DFT results

When an O atom (bonded to 1 In and 2 Ga; 3.31 Å from the defect) at an O vacancy holding two H (charge +2; as one H on metal and a hydroxyl; the missing O was bonded to 3 Zn; nearest metals Zn at 1.8 Å, Zn at 2.2 Å, Zn at 2.5 Å, Zn at 3.2 Å and In at 3.7 Å) in non-crystalline InGaZnO$_4$ formed by cooling at 270 kelvin per picosecond is calculated with HSE06 on r²SCAN geometries (remark: such values missed their lab check; a learned potential made the glass), the ¹⁷O quadrupole coupling C_Q (eQV_zz/h) is 4.41 MHz.